Computed values

Compound & Symmetry & System & Theory & Density of states within about 0.2 eV of the Fermi level [states/eV per atom] \\
\hline
Pd$_2$AuCu$_2$ & C2/m & (001) surface plane, 8.6 Å film & TASK & 0.346 \\